Computed values

crystal  functional  E_f [eV per atom]
spinel Lu2CdS4  DFT (r2SCAN)  -1.9